Relaxed structures from a DFT study of W on Si's site at the perfect screw dislocation in Si (Fd-3m)

They can include metastable forms and reference structures, such as a clean host or a free molecule. Learned potentials proposed many of the starting structures, and made any amorphous part.

The defect in the dipole's cell (Si575W, charge -1, net moment 3 μB), relaxed in r2SCAN:
576
Lattice="20.3435 -18.8596 1.9249 19.8426 18.8596 -1.9245 0 0 15.3992" pbc="T T T"
Si 28.896 9.806 -0.938
Si 13.284 8.976 -0.704
Si 26.662 9.062 -0.718
Si 13.28 6.619 -0.632
Si 15.501 9.787 -0.564
Si 24.414 13.008 -0.568
Si 17.764 5.881 -0.464
Si 24.447 5.92 -0.516
Si 19.975 9.041 -0.495
Si 22.198 9.844 -0.529
Si 15.499 12.149 -0.544
Si 22.19 12.202 -0.484
Si 17.722 12.94 -0.456
Si 19.984 6.684 -0.447
Si 17.793 3.526 -0.319
Si 17.703 15.295 -0.329
Si 19.916 16.107 -0.298
Si 19.855 18.459 -0.052
Si 15.734 0.364 -0.028
Si 39.065 0.39 0
Si 13.57 -0.454 0.051
Si 5.599 0.443 0.083
Si 28.792 0.519 0.293
Si 24.643 -3.509 0.39
Si 13.503 -2.814 0.364
Si 5.489 2.788 0.361
Si 34.432 3.398 0.369
Si 26.862 -2.701 0.523
Si 11.319 -3.706 0.65
Si 7.721 3.513 0.608
Si 11.307 -6.026 0.729
Si 7.714 5.889 0.701
Si 29.147 -6.65 0.822
Si 30.026 6.665 0.877
Si 30.019 9.022 0.938
Si 9.928 6.663 1.043
Si 9.928 9.03 0.958
Si 9.056 -6.694 1.053
W 32.434 2.11 1.095
Si 31.363 -5.86 1.151
Si 31.334 -3.47 1.215
Si 27.774 5.991 1.199
Si 12.162 9.785 1.171
Si 12.206 2.68 1.349
Si 27.765 3.669 1.282
Si 14.411 5.849 1.339
Si 25.55 9.845 1.251
Si 25.547 12.21 1.307
Si 14.364 12.987 1.337
Si 6.765 -2.665 1.383
Si 33.532 -2.633 1.423
Si 16.632 6.653 1.434
Si 23.328 6.703 1.416
Si 16.625 9.012 1.376
Si 23.322 9.061 1.379
Si 18.848 9.81 1.427
Si 4.546 -3.488 1.502
Si 14.427 3.49 1.49
Si 21.107 5.902 1.485
Si 18.839 12.166 1.464
Si 21.058 12.969 1.462
Si 10.287 -0.551 1.606
Si 18.918 2.736 1.639
Si 25.573 2.789 1.55
Si 21.131 3.546 1.62
Si 21.031 15.323 1.599
Si 33.506 -0.225 1.699
Si 25.499 0.429 1.846
Si 23.334 -0.384 1.921
Si 2.201 0.417 1.905
Si 12.405 0.355 1.885
Si 18.987 0.385 1.904
Si 35.773 0.4 1.919
Si 16.781 -0.432 1.955
Si 6.679 -0.339 2.03
Si 19.157 -16.119 2.189
Si 21.369 -15.306 2.207
Si 21.275 -3.544 2.207
Si 16.83 -2.786 2.187
Si 23.486 -2.727 2.25
Si 35.654 2.739 2.25
Si 21.349 -12.951 2.337
Si 19.083 -6.709 2.342
Si 21.301 -5.899 2.348
Si 14.619 -3.593 2.294
Si 4.363 3.576 2.287
Si 16.864 -12.245 2.39
Si 23.567 -12.147 2.409
Si 16.867 -9.882 2.436
Si 23.566 -9.789 2.44
Si 19.088 -9.068 2.387
Si 14.63 -5.948 2.427
Si 14.644 -13.083 2.487
Si 25.79 -6.624 2.506
Si 10.155 -2.775 2.517
Si 12.412 -9.098 2.638
Si 25.786 -8.98 2.573
Si 12.416 -6.749 2.641
Si 28.036 -3.483 2.567
Si 31.023 3.594 2.612
Si 28.027 -5.851 2.688
Si 8.816 2.87 2.655
Si 28.787 0.574 2.818
Si 31.112 5.918 2.779
Si 8.713 0.563 2.932
Si 28.894 9.825 2.921
Si 7.937 -5.871 3.045
Si 11.061 5.856 3.036
Si 32.506 -6.717 3.073
Si 13.278 9.01 3.144
Si 7.948 -3.501 3.159
Si 30.248 -2.747 3.183
Si 28.853 2.878 3.176
Si 11.064 3.488 3.181
Si 13.285 6.645 3.219
Si 26.662 6.715 3.175
Si 26.662 9.071 3.159
Si 24.44 5.929 3.342
Si 15.498 9.812 3.271
Si 22.196 9.836 3.317
Si 15.484 12.18 3.282
Si 24.412 12.996 3.27
Si 34.685 -3.488 3.352
Si 17.759 5.871 3.381
Si 19.979 6.677 3.398
Si 19.973 9.034 3.351
Si 22.19 12.194 3.361
Si 17.715 12.949 3.392
Si 36.925 -2.767 3.528
Si 3.398 -2.719 3.483
Si 15.566 2.7 3.473
Si 17.783 3.514 3.525
Si 24.455 3.574 3.47
Si 17.691 15.303 3.519
Si 22.244 2.767 3.57
Si 19.906 16.111 3.555
Si 26.762 -0.335 3.725
Si 3.245 -0.378 3.821
Si 36.913 -0.421 3.785
Si 15.605 0.356 3.83
Si 22.286 0.415 3.832
Si 39.11 0.394 3.837
Si 32.462 0.478 3.782
Si 19.847 18.46 3.83
Si 13.381 -0.46 3.933
Si 20.097 -0.403 3.859
Si 5.41 0.436 3.901
Si 22.497 -16.093 4.105
Si 17.949 -3.572 4.127
Si 20.159 -2.756 4.103
Si 30.387 -0.524 4.101
Si 18.037 -15.329 4.15
Si 24.634 -3.487 4.236
Si 13.49 -2.805 4.212
Si 5.475 2.795 4.212
Si 18.014 -12.98 4.289
Si 24.689 -12.93 4.337
Si 20.232 -12.176 4.273
Si 20.222 -9.821 4.313
Si 15.752 -6.732 4.339
Si 22.437 -6.658 4.297
Si 17.969 -5.928 4.26
Si 34.509 3.502 4.253
Si 15.751 -9.089 4.374
Si 22.444 -9.016 4.351
Si 24.659 -5.849 4.388
Si 26.851 -2.662 4.35
Si 32.252 2.781 4.407
Si 13.524 -12.255 4.451
Si 26.912 -12.146 4.504
Si 13.535 -9.9 4.516
Si 26.913 -9.791 4.514
Si 11.258 -3.53 4.464
Si 7.66 3.686 4.494
Si 11.265 -5.905 4.565
Si 7.671 6.005 4.566
Si 29.148 -6.675 4.676
Si 29.141 -9.035 4.754
Si 29.997 6.695 4.757
Si 9.93 9.03 4.81
Si 30.009 9.044 4.808
Si 9.05 -6.671 4.914
Si 9.924 6.671 4.888
Si 31.4 -6.001 4.989
Si 31.411 -3.679 5.046
Si 12.16 9.782 5.047
Si 27.788 5.899 5.068
Si 25.533 9.87 5.103
Si 6.776 -2.699 5.204
Si 12.217 2.651 5.227
Si 27.764 3.526 5.185
Si 14.411 5.838 5.184
Si 16.624 9.013 5.212
Si 23.314 9.065 5.232
Si 25.532 12.224 5.163
Si 14.377 12.936 5.213
Si 4.554 -3.506 5.339
Si 33.588 -2.758 5.31
Si 14.437 3.474 5.344
Si 21.098 5.907 5.336
Si 16.632 6.651 5.278
Si 23.316 6.708 5.269
Si 18.851 9.807 5.273
Si 18.843 12.165 5.306
Si 21.066 12.97 5.308
Si 25.55 2.787 5.415
Si 21.042 15.327 5.441
Si 8.693 0.531 5.454
Si 18.907 2.739 5.487
Si 21.119 3.552 5.471
Si 33.658 -0.392 5.605
Si 6.575 -0.374 5.735
Si 18.966 0.386 5.732
Si 25.671 0.441 5.665
Si 35.836 0.378 5.748
Si 16.777 -0.434 5.759
Si 23.451 -0.374 5.763
Si 2.208 0.415 5.81
Si 12.303 0.324 5.879
Si 19.171 -16.117 6.031
Si 16.823 -2.785 6.028
Si 21.382 -15.311 6.054
Si 14.614 -3.596 6.139
Si 21.285 -3.531 6.061
Si 23.499 -2.717 6.108
Si 35.669 2.713 6.106
Si 4.362 3.573 6.144
Si 21.357 -12.956 6.187
Si 16.882 -12.208 6.236
Si 19.098 -9.051 6.238
Si 19.091 -6.695 6.195
Si 21.31 -5.887 6.2
Si 14.658 -13.006 6.34
Si 23.575 -12.153 6.26
Si 16.876 -9.853 6.285
Si 23.566 -9.797 6.289
Si 25.785 -6.651 6.35
Si 14.63 -5.951 6.268
Si 25.793 -9.014 6.416
Si 12.408 -6.734 6.444
Si 28.006 -3.497 6.386
Si 8.824 2.755 6.361
Si 12.405 -9.092 6.462
Si 28.01 -5.864 6.53
Si 10.165 -2.885 6.511
Si 31.111 3.509 6.503
Si 30.367 -0.56 6.625
Si 31.129 5.871 6.604
Si 10.268 -0.578 6.785
Si 28.887 9.826 6.785
Si 7.92 -5.866 6.908
Si 30.256 -2.871 6.89
Si 11.043 5.848 6.88
Si 32.503 -6.724 6.971
Si 7.918 -3.501 7.04
Si 11.031 3.48 7.003
Si 26.648 6.73 6.992
Si 13.284 8.969 6.991
Si 26.653 9.078 6.989
Si 28.901 2.779 7.107
Si 13.28 6.614 7.065
Si 15.505 9.775 7.123
Si 15.506 12.13 7.137
Si 24.415 13.005 7.134
Si 34.701 -3.566 7.239
Si 17.763 5.886 7.235
Si 24.435 5.928 7.189
Si 19.974 9.041 7.205
Si 22.198 9.842 7.172
Si 22.19 12.201 7.216
Si 17.723 12.934 7.239
Si 3.418 -2.723 7.325
Si 15.584 2.71 7.334
Si 24.439 3.573 7.332
Si 19.985 6.684 7.255
Si 36.918 -2.778 7.388
Si 22.231 2.768 7.419
Si 17.795 3.529 7.383
Si 17.703 15.288 7.363
Si 19.915 16.103 7.397
Si 32.403 0.348 7.507
Si 22.28 0.414 7.639
Si 19.852 18.454 7.646
Si 3.38 -0.379 7.682
Si 20.076 -0.402 7.688
Si 26.658 -0.37 7.7
Si 36.87 -0.43 7.665
Si 15.735 0.366 7.673
Si 39.062 0.387 7.701
Si 13.571 -0.452 7.752
Si 5.604 0.437 7.785
Si 20.15 -2.754 7.949
Si 22.494 -16.091 7.966
Si 18.04 -15.335 7.987
Si 17.94 -3.566 7.975
Si 28.777 0.544 7.957
Si 18.012 -12.983 8.132
Si 20.231 -12.179 8.118
Si 22.435 -6.664 8.147
Si 17.963 -5.922 8.11
Si 24.639 -3.506 8.086
Si 13.505 -2.812 8.064
Si 5.49 2.783 8.061
Si 34.523 3.467 8.099
Si 24.691 -12.931 8.197
Si 20.222 -9.824 8.16
Si 15.75 -9.083 8.227
Si 22.443 -9.02 8.198
Si 15.745 -6.726 8.191
Si 24.657 -5.864 8.234
Si 26.859 -2.697 8.22
Si 13.524 -12.229 8.309
Si 32.303 2.648 8.26
Si 7.72 3.508 8.308
Si 26.906 -12.13 8.403
Si 13.523 -9.866 8.366
Si 26.908 -9.78 8.391
Si 11.307 -6.023 8.432
Si 11.32 -3.704 8.351
Si 7.711 5.883 8.401
Si 29.141 -6.672 8.521
Si 29.143 -9.035 8.606
Si 30.019 6.664 8.604
Si 9.926 6.653 8.744
Si 9.924 9.016 8.659
Si 30.024 9.023 8.656
Si 9.053 -6.679 8.767
Si 31.36 -5.91 8.849
Si 31.354 -3.541 8.923
Si 27.764 6.004 8.901
Si 12.16 9.76 8.873
Si 12.206 2.68 9.05
Si 27.759 3.686 8.992
Si 14.41 5.85 9.04
Si 25.55 9.847 8.963
Si 25.546 12.211 9.014
Si 14.386 12.892 9.05
Si 6.767 -2.672 9.088
Si 16.631 6.655 9.135
Si 23.33 6.705 9.127
Si 16.623 9.013 9.077
Si 23.321 9.063 9.085
Si 18.847 9.809 9.128
Si 4.546 -3.49 9.203
Si 33.582 -2.803 9.173
Si 14.426 3.491 9.191
Si 21.108 5.904 9.192
Si 18.837 12.165 9.164
Si 21.057 12.967 9.162
Si 10.287 -0.551 9.308
Si 18.919 2.74 9.346
Si 25.572 2.794 9.254
Si 21.134 3.548 9.335
Si 21.028 15.321 9.298
Si 33.474 -0.462 9.448
Si 25.499 0.432 9.543
Si 23.333 -0.382 9.618
Si 2.199 0.414 9.604
Si 12.406 0.355 9.585
Si 18.986 0.388 9.608
Si 35.699 0.354 9.594
Si 16.781 -0.43 9.658
Si 6.681 -0.344 9.733
Si 19.157 -16.122 9.881
Si 21.369 -15.308 9.904
Si 21.275 -3.541 9.906
Si 16.831 -2.784 9.889
Si 23.484 -2.725 9.947
Si 21.346 -12.953 10.037
Si 19.086 -6.703 10.041
Si 21.303 -5.896 10.047
Si 14.619 -3.591 9.996
Si 35.656 2.695 9.969
Si 4.362 3.572 9.986
Si 16.879 -12.225 10.084
Si 23.565 -12.151 10.109
Si 16.873 -9.866 10.133
Si 23.563 -9.793 10.139
Si 19.094 -9.06 10.086
Si 14.631 -5.947 10.129
Si 14.655 -13.03 10.183
Si 25.784 -6.633 10.204
Si 10.156 -2.776 10.219
Si 12.415 -9.097 10.343
Si 25.782 -8.988 10.272
Si 12.417 -6.748 10.343
Si 28.027 -3.504 10.255
Si 28.019 -5.869 10.384
Si 8.815 2.868 10.356
Si 31.18 3.454 10.35
Si 28.79 0.558 10.462
Si 31.16 5.82 10.45
Si 8.713 0.562 10.635
Si 28.91 9.795 10.649
Si 11.06 5.854 10.739
Si 32.506 -6.752 10.777
Si 7.939 -5.875 10.762
Si 28.924 2.854 10.822
Si 7.949 -3.504 10.868
Si 30.242 -2.796 10.855
Si 11.063 3.486 10.882
Si 13.284 6.642 10.924
Si 26.68 6.705 10.895
Si 13.277 9.005 10.853
Si 26.67 9.063 10.868
Si 15.502 9.794 10.988
Si 22.193 9.837 11.02
Si 15.493 12.153 11.01
Si 24.41 12.997 10.974
Si 34.726 -3.625 11.071
Si 17.756 5.875 11.085
Si 24.454 5.925 11.05
Si 19.978 6.679 11.102
Si 19.97 9.035 11.054
Si 22.187 12.195 11.063
Si 17.717 12.944 11.096
Si 36.927 -2.792 11.227
Si 3.396 -2.72 11.184
Si 15.564 2.7 11.175
Si 17.78 3.517 11.229
Si 24.488 3.571 11.192
Si 17.692 15.299 11.225
Si 22.267 2.767 11.281
Si 19.906 16.108 11.256
Si 26.771 -0.345 11.408
Si 3.244 -0.379 11.52
Si 36.876 -0.44 11.469
Si 32.49 0.347 11.491
Si 15.605 0.357 11.532
Si 22.295 0.415 11.536
Si 39.084 0.378 11.526
Si 19.836 18.457 11.523
Si 13.38 -0.461 11.634
Si 20.104 -0.401 11.56
Si 5.409 0.436 11.601
Si 30.364 -0.583 11.732
Si 22.495 -16.096 11.802
Si 18.03 -15.352 11.842
Si 17.951 -3.572 11.828
Si 20.162 -2.755 11.804
Si 24.631 -3.491 11.93
Si 13.489 -2.807 11.914
Si 5.474 2.795 11.912
Si 18.004 -12.995 11.987
Si 24.686 -12.934 12.037
Si 20.224 -12.185 11.973
Si 20.218 -9.828 12.013
Si 15.754 -6.733 12.04
Si 22.434 -6.662 11.997
Si 17.971 -5.928 11.961
Si 26.849 -2.674 12.038
Si 34.518 3.458 11.963
Si 15.756 -9.091 12.076
Si 22.44 -9.021 12.05
Si 24.656 -5.854 12.086
Si 13.541 -12.257 12.162
Si 26.909 -12.152 12.204
Si 13.539 -9.902 12.22
Si 26.907 -9.799 12.213
Si 11.259 -3.533 12.166
Si 32.308 2.64 12.209
Si 7.659 3.686 12.195
Si 11.267 -5.909 12.269
Si 7.671 6.006 12.267
Si 29.139 -6.691 12.374
Si 29.136 -9.047 12.454
Si 30.073 6.561 12.49
Si 9.929 9.033 12.512
Si 30.042 8.951 12.515
Si 9.058 -6.691 12.628
Si 9.923 6.673 12.59
Si 31.392 -6.03 12.685
Si 31.397 -3.716 12.733
Si 27.829 5.86 12.771
Si 12.158 9.789 12.753
Si 25.536 9.866 12.805
Si 6.774 -2.696 12.905
Si 12.215 2.651 12.928
Si 27.888 3.488 12.902
Si 14.409 5.838 12.888
Si 16.625 9.01 12.928
Si 23.316 9.063 12.932
Si 25.533 12.221 12.863
Si 14.374 12.938 12.934
Si 4.552 -3.505 13.041
Si 33.605 -2.887 12.989
Si 14.434 3.474 13.045
Si 21.101 5.906 13.036
Si 16.631 6.649 12.986
Si 23.321 6.706 12.971
Si 18.849 9.809 12.977
Si 18.843 12.166 13.012
Si 21.065 12.972 13.011
Si 25.634 2.779 13.12
Si 21.041 15.329 13.144
Si 33.692 -0.561 13.248
Si 8.693 0.532 13.156
Si 18.911 2.738 13.186
Si 21.124 3.55 13.171
Si 6.574 -0.371 13.436
Si 18.968 0.385 13.432
Si 25.7 0.433 13.366
Si 35.819 0.351 13.448
Si 16.779 -0.436 13.459
Si 23.47 -0.375 13.462
Si 2.2 0.415 13.504
Si 12.301 0.324 13.579
Si 19.166 -16.133 13.727
Si 21.376 -15.32 13.749
Si 16.823 -2.788 13.728
Si 14.614 -3.601 13.84
Si 21.289 -3.532 13.761
Si 23.506 -2.719 13.807
Si 35.673 2.688 13.82
Si 4.359 3.575 13.843
Si 21.349 -12.964 13.886
Si 16.876 -12.227 13.939
Si 19.095 -9.058 13.939
Si 19.09 -6.7 13.895
Si 21.31 -5.89 13.9
Si 23.568 -12.16 13.96
Si 16.874 -9.868 13.987
Si 23.561 -9.804 13.989
Si 25.777 -6.662 14.049
Si 14.629 -5.958 13.97
Si 14.657 -13.04 14.051
Si 25.787 -9.022 14.116
Si 12.407 -6.746 14.145
Si 27.98 -3.517 14.074
Si 8.823 2.757 14.062
Si 12.41 -9.106 14.167
Si 27.998 -5.876 14.227
Si 10.164 -2.885 14.21
Si 30.246 -0.611 14.21
Si 31.196 5.69 14.367
Si 10.268 -0.578 14.484
Si 31.383 3.243 14.508
Si 7.92 -5.866 14.606
Si 30.224 -2.898 14.561
Si 11.044 5.851 14.58
Si 32.499 -6.714 14.679
Si 7.917 -3.5 14.739
Si 11.031 3.482 14.704
Si 26.666 6.711 14.684
Si 32.294 0.286 14.906
Si 29.02 2.742 14.871
Si 34.697 -3.559 14.963
Si 3.416 -2.72 15.025
Si 15.583 2.707 15.032
Si 24.464 3.564 15.016
Si 36.919 -2.777 15.096
Si 22.248 2.763 15.109
Si 22.29 0.41 15.336
Si 3.375 -0.376 15.379
Si 20.082 -0.405 15.385
Si 26.671 -0.376 15.414
Si 36.876 -0.428 15.365
Si 20.153 -2.756 15.648
Si 22.49 -16.091 15.665
Si 18.039 -15.355 15.688
Si 17.941 -3.569 15.674
Si 18.005 -13 15.838
Si 20.223 -12.188 15.819
Si 22.433 -6.668 15.847
Si 17.962 -5.927 15.81
Si 24.692 -12.928 15.896
Si 20.218 -9.832 15.861
Si 15.748 -9.095 15.929
Si 22.439 -9.025 15.899
Si 15.744 -6.736 15.892
Si 24.655 -5.867 15.935
Si 13.526 -12.255 16.022
Si 26.908 -12.124 16.102
Si 13.524 -9.887 16.07
Si 26.912 -9.771 16.091
Si 29.148 -9.018 16.306
